Calculations on U2Ir3Ga in P63/mmc, no. 194 with r2SCAN yield a density of 17.70 g/cm³, an energy above competing phases of -36 meV/atom, a cohesive energy of 6.61 eV/atom and a states at Fermi level of 0.84 per eV per atom.